Boltzmann equation in PET-OMat (on a structure that the potential relaxed and DFT didn't) run on PbGeTeO6 (P312), temperature: 300 finished: MLIP-BTE mean free path Λ50 at 50% thermal conductivity accumulation at 300 K = 10.3 nm
Boltzmann equation in PET-MAD (on a structure that the potential relaxed and DFT didn't) run on tetragonal LaOCl (P4/nmm), temperature: 300 finished: MLIP-BTE mean free path Λ50 at 50% thermal conductivity accumulation at 300 K = 15.9 nm
Boltzmann equation in PET-OMAD (on a structure that the potential relaxed and DFT didn't) run on ScSiAsS2 (Pmn21), temperature: 300 finished: MLIP-BTE mean free path Λ50 at 50% thermal conductivity accumulation at 300 K = 47.5 nm
Boltzmann equation in PET-OMAD (on a structure that the potential relaxed and DFT didn't) run on BaSc2F8 (C2/m), temperature: 300 finished: MLIP-BTE mean free path Λ50 at 50% thermal conductivity accumulation at 300 K = 6.1 nm